Calculated properties

We ran HSE06 on cubic perovskite MnKF3 and found that its HSE06 band gap reduction on ferromagnetic spin alignment is 1.35 eV and its HSE06 energy gap of the FM spin configuration is 3.75 eV.

When the lithium chromium sulfide LiCrS2 (space group P-3m1) is calculated with HSE06, the HSE06 band gap reduction on ferromagnetic spin alignment is 0.26 eV and the HSE06 energy gap of the FM spin configuration is 2.19 eV.